Simulation summary

Task: estimate the rev-vdW-DF2//r2SCAN+rVV10 result for the reaction P(SiH3)3(g) → P(SiH3)2* + SiH3* (dissociative adsorption) at the two atoms of one dimer (bare Si and bare Si) on otherwise H-covered Si(001)-2×1 (2.36 nm² cell) (remark: not checked against measurements).
Answer: adsorption energy before reaction (negative if bound) -1.38 eV and reaction energy (from the separated reactants to the product) -2.51 eV